amorphous In-Zn oxide (In:Zn = 5:1), In atom (bonded to 5 O; 2.61 Å from the defect) at interstitial H (charge -1; as a hydroxyl; nearest metals In at 2.5 Å, In at 2.5 Å, In at 2.6 Å, In at 2.9 Å and In at 2.9 Å); r2SCAN meta-GGA (remark: such values missed their lab check, which had only other elements; a learned potential made the glass; the structure isn't a minimum in HSE06; it may ionize in a larger cell; metals trap two of the electrons, and in HSE06 such forms are almost never as stable as charge +1; includes a lasting rearrangement of the glass); nuclear quadrupole interaction constant C_Q(¹¹⁵In): -371 MHz; η_Q: 0.74